Computed values

Formula	Symmetry	Method	abs. cross section per particle volume (small sphere in water, 400–700 nm) [μm²/μm³]	abs. cross section per particle volume (small sphere in water, 700–1350 nm) [μm²/μm³]
Sc1 Y1 Zn1	I4mm	r2SCAN	20	6.4